With DFT-PBEsol, we obtain for a single Re adatom on the Hf(0001) surface a distance to the closest Hf atom at the energetically most favorable site of 2.50 angstrom, an elevation above the unadsorbed surface's outermost atom at the energetically lowest site of 1.71 angstrom and an abs(ms) of the adatom from Hirshfeld partitioning, lowest-energy adsorption site of 0.00 μB.